Computed values

WSrBa<sub>2</sub>O<sub>6</sub> (I4/m); r²SCAN; electron effective mass 0.88 electron masses